First-principles data

Task: estimate the HISS result for orthorhombic Pt3GeS4 (space group Pmm2, orthorhombic) (remark: doubtful: it relaxed to a cell whose proportions differ from the given one's by over 8%).
Answer: V/N 18.5 Å3/atom

Task: estimate the r2SCAN result for GaAlO3 (space group P2/m).
Answer: V/N 14.0 Å3/atom

Task: estimate the rigid-ion Morse (force field) result for orthorhombic Ge2SnSiO8 (space group Pmmm, orthorhombic).
Answer: V/N 9.7 Å3/atom

Q: What does r2SCAN give for tetragonal Mo2Al3 (space group I4/mmm, tetragonal) (under biaxial strain of +2.4% in the (001) plane)?
A: The V/N is 15.7 Å3/atom.